Simulation summary

According to r2SCAN+rVV10, ScPuCl₅ (No. 15) has an effective hole mass mh parallel to [101] of 2.1 m_0 and a hole effective mass along b of 42 m_0.
At the DFT-r2SCAN level, Sc₆Mg₅Ga (No. 65) shows a computed VBM–CBM gap of 0.00 eV.
According to DFT-r2SCAN, RbLiSeO₃·2H₂O (No. 1) has a ΔE_hull of 0.0 meV per atom, a cohesive energy (E_coh) of 3.71 eV/atom and a density of 2.82 g cm⁻³.
According to r2SCAN+U, BaCaCoF₆ (No. 163) has an electron effective mass for density of states calculations of 34 m_0, a CB effective density of states at room temperature of 5e+21 cm⁻³, an energy separation to the next conduction band of the same spin of 0.00 eV, an energy offset to the CBM of the other spin channel of 0.56 eV, an effective hole mass for density of states calculations of 32 m_0 and an effective DOS Nv (T = 300 K) of 4.6e+21 cm⁻³.